Computed values

Compound	Symmetry	System	Method	Remark	Result
bixbyite In2O3	Ia-3	Mg on In's site next to Mg on In's site, charge 0, on the In site with 6 O at 2.13 to 2.23 Å	r2SCAN meta-GGA	such values missed their lab check	initial-state O 1s binding-energy shift from the perfect crystal (one atom 1.1 Å from the defect's centre) -0.82 eV; initial-state O 1s binding-energy shift from the perfect crystal (one atom 2.0 Å from the defect's centre) 1.83 eV; initial-state O 1s binding-energy shift from the perfect crystal (one atom 2.6 Å from the defect's centre) -0.50 eV; initial-state O 1s binding-energy shift from the perfect crystal (one atom 2.8 Å from the defect's centre, the lower in value of 2 sorts there) -0.54 eV; initial-state O 1s binding-energy shift from the perfect crystal (one atom 2.8 Å from the defect's centre, the higher in value of 2 sorts there) -0.22 eV; initial-state O 1s binding-energy shift from the perfect crystal (one atom 3.0 Å from the defect's centre, the lower in value of 2 sorts there) -0.47 eV
4H-carborundum	-	Si-site As adjacent to Si-site vanadium, 4H polytype, charge 0, spin 1, on the hexagonal site of Si and the quasi-cubic site of Si, about Cs symmetry, nucleus: As with 4 C at 1.89 to 1.94 Å, part of the defect, 3.17 Å from the atom with the most spin	HSE06 hybrid DFT	-	quadrupole coupling eQVzz/h of ⁷⁵As -30.2 MHz; field-gradient asymmetry η 0.22; net spin on the atom (in its Voronoi cell) 0.013 electrons; net s spin on the atom (in its PAW sphere) 0.005 electrons; net p spin on the atom (in its PAW sphere) 0.006 electrons
InAlP2 (P-4m2) with Zn on 6.25% of the Al sites (6.8×10²⁰ cm⁻³)	-	ordered alloy, periodic array of neutral dopants, at the undoped r2SCAN lattice, no spin-orbit coupling	LAK on r2SCAN geometries	the same calculation in HSE06 missed its lab check	optical effective mass of the holes 0.731 m_e; unscreened plasma energy 1.13 eV
clean m-ZrO<sub>2</sub>(-111)	-	C atom (bonded to 3 H and C; one of 2 alike) of intact adsorbed iPrOH, coverage 0.75 per nm²	r2SCAN ΔSCF on r2SCAN+rVV10 geometries	not checked against measurements	core-level C 1s binding-energy shift (relative to C bonded to 3 H and C in gaseous iPrOH, a mean over 2 such atoms) -0.37 eV; initial-state part of the C 1s shift (relative to C bonded to 3 H and C in gaseous iPrOH, a mean over 2 such atoms) 0.69 eV; final-state (screening) part of the C 1s shift (relative to C bonded to 3 H and C in gaseous iPrOH, a mean over 2 such atoms) -1.06 eV
Ir(111) with 0.25 ML of O in fcc hollows, (2×2)	-	band of the scissor of CH2 bonded to two C (the higher in wavenumber of 2 such; one mode per cell) at the reacting site after the step Ru(EtCp)2 → C14H17Ru* + H* (Ru(EtCp)2 dissociates at a C-H bond of an ethyl's CH3), 1.0 nm² cell	DFT (PBEsol)	not checked against measurements; the product may have lower forms	infrared intensity (per cell, field normal to the surface) 0.3 km/mol
YAG (Y3Al5O12)	Ia-3d	Re on Y's site	DD-RSH-CAM	-	distance from the Re atom to its nearest neighbour, O (charge +1) 2.05 Å; displacement of the Re atom from the lattice site (charge +1) 0.06 Å; distance from the Re atom to its nearest neighbour, O (charge 0) 2.13 Å; displacement of the Re atom from the lattice site (charge 0) 0.06 Å; distance from the Re atom to its nearest neighbour, O (charge -1) 2.02 Å; displacement of the Re atom from the lattice site (charge -1) 0.86 Å
Cu(111): cyclo[C(CF<sub>3</sub>)CHC(CF<sub>3</sub>)OSiHO]* → cyclo[C(CF<sub>3</sub>)CHC(CF<sub>3</sub>)OSiO]* + H*	-	-	r2SCAN+rVV10//rev-vdW-DF2	not checked against measurements	reaction energy (each species adsorbed separately) 0.33 eV
a parallel bilayer of MgCl2 in AbC BcA stacking	-	sites lettered from the bottom, anions in capitals	r2SCAN+rVV10	not checked against measurements; the conduction edge is a shallow state that may depend on the vacuum's width	conduction band minimum relative to the vacuum above (at Γ) -1.756 eV; share of the conduction band minimum on layer 1 from the bottom 50 %; share of the conduction band minimum on layer 2 from the bottom 50 %
a free-standing (001) film of 6 cation layers cut from monoclinic (P21/c) ZrO2	-	2×1 cell, bare, doped with 2 Gd for Zr and 1 O vacancy per 54 Å² cell, dopants in the middle layers	one-shot HSE06 on r2SCAN+rVV10 orbitals and geometries	not checked against measurements; includes the doped film's leaving its phase; the k-mesh can miss a band edge; 4f levels left out	ionisation energy (mean of both faces) 8.83 eV; electron affinity (mean of both faces) 3.38 eV; theoretical band gap (counting any surface states) 5.45 eV
w-aluminium nitride	-	C<sub>N</sub>-S<sub>N</sub> pair, charge +1, spin 1/2, about Cs symmetry, nucleus: N with 4 Al at 1.87 to 1.90 Å, 3.07 Å from the atom with the most spin, mean of 2 alike	DD-PBE0 on HSE06 geometries	-	isotropic ¹⁴N hyperfine coupling a 5.14 MHz; axial ¹⁴N hyperfine coupling b (A∥ = a + 2b) 2.33 MHz; quadrupole coupling eQVzz/h of ¹⁴N -0.14 MHz; net spin on the atom (in its Voronoi cell) 0.041 electrons
reactant complex of the gas-phase ligand exchange Co(tmeda)Cl2 + SiH2I2 → Co(tmeda)ClI + SiH2ClI	-	quartet; tmeda: tetramethylethylenediamine	ωB97X-D3(BJ)	-	entropy at 298 K and 1 bar relative to the separated reactants -170.3 J/(mol K); total Hirshfeld charge on the first reactant's atoms 0.06 e; net spin population on the first reactant's atoms 2.99
monoclinic HfO<sub>2</sub>(-111) hydroxylated to 2.3 bridged and 2.3 terminal OH groups/nm²	-	surface O atom (bonded to Hf, and to Al of the adsorbate; 0.1 Å above the adsorbate-free surface's top heavy atom) beside the adsorbed product of the step O-H* + O-AlMe(OiPr)* → (O)2Al(OiPr)* + CH4 (earlier: AlMe2(OiPr) monomer binds at O-H and loses Me as CH4), coverage 0.76 per nm²	PBEsol ΔSCF on r2SCAN+rVV10 geometries	its lab check passed, but had no case like this; the product may have lower forms	core-level O 1s binding energy (from the vacuum level of the adsorbate-free surface, calibrated to one measured line) 534.70 eV; core-level O 1s binding-energy shift (relative to the substrate's own line) -0.65 eV
hafnium zirconate	No. 7	F<sub>O</sub>-F<sub>O</sub> pair, polar orthorhombic phase, Hf and Zr in alternate (001) planes, charge +1, spin 1/2, on the O site with 1 Hf and 2 Zr at a mean 2.11 Å and the O site with 2 Hf and 1 Zr at a mean 2.11 Å, about C1 symmetry, nucleus: Zr with 5 O at 2.13 to 2.22 Å and 2 F at 2.18 to 2.33 Å, with the most spin	r2SCAN on HSE06 geometries	this charge is never the stable one	net spin on the atom (in its Voronoi cell) 0.469 electrons
gaseous MnBr2	-	name: manganese dibromide	G0W0@ωB97X-D3(BJ)//ωB97X-D3(BJ)	not checked against measurements	binding energy of occupied level 7 (counted from the highest, with levels of like energy grouped) 12.8 eV; binding energy of occupied level 8 (counted from the highest, with levels of like energy grouped) 14.4 eV; binding energy of occupied level 9 (counted from the highest, with levels of like energy grouped) 14.4 eV; binding energy of occupied level 10 (counted from the highest, with levels of like energy grouped) 14.6 eV; binding energy of occupied level 11 (counted from the highest, with levels of like energy grouped) 23.6 eV
rutile titanium(IV) oxide	No. 136	Tc<sub>Ti</sub>, charge +1, spin 1, about C2 symmetry, nucleus: O with 2 Ti at 1.94 Å and 1 Tc at 2.04 Å, 2.04 Å from the atom with the most spin	HSE06 hybrid DFT	-	isotropic ¹⁷O hyperfine coupling a 1.25 MHz; axial ¹⁷O hyperfine coupling b (A∥ = a + 2b) -1.81 MHz; quadrupole coupling eQVzz/h of ¹⁷O -2.76 MHz; field-gradient asymmetry η 0.54; net spin on the atom (in its Voronoi cell) 0.024 electrons; net p spin on the atom (in its PAW sphere) 0.006 electrons
bare (10-10) surface of GaN	-	ordered monolayer of the phosphonic acid C6H7O3P (R-PO(OH)2 → RPO3H* + H*, R = phenyl, H* on a surface anion), 3.04 molecules per nm², 1 per cell	rev-vdW-DF2	protons moved, so the layer isn't quite the equation's product	mean number of bonds to the surface 2 per molecule; mean bond length from the molecule's O to the surface's Ga 1.85 Å